DFT results

Task: estimate the PET-MAD-S 1.6+D3(BJ) (machine-learned potential) result for KNaLiVSe4 (I-4) (remark: doubtful: the cell and its end members may not have kept one structure).
Answer: energy of mixing from KNa2VSe4 and KLi2VSe4 in the I-42m structure -6.921 meV/atom